Simulation summary

Formula	Symmetry	System	Method	Result
Sr2SiTe2S2	P21/m	-	r2SCAN+rVV10	mass per unit volume 4.39 g/cm^3; E_hull (compound itself excluded from the hull) -11 meV/atom; cohesive energy E_c 4.37 eV atom⁻¹
Hf₄NiN₂	Cmcm, no. 63	(0 2 3) face, treated as non-magnetic	DFT (r2SCAN)	surface energy γ 2.2 J/m^2